Calculated properties

Calculations on Ra2SrS3 (Immm) with HSE06 yield a calculated band gap E_g of 3.30 eV.

Calculations on SnBrI3 (P21, monoclinic) (at 4 GPa) with HSE06+D3(BJ) (remark: doubtful) yield a calculated band gap E_g of 2.01 eV.